crystal	symmetry	functional	V/N [Å3/atom]
Hf3TiO8	P-4m2	MACE-MPA-0 (machine-learned potential)	11.0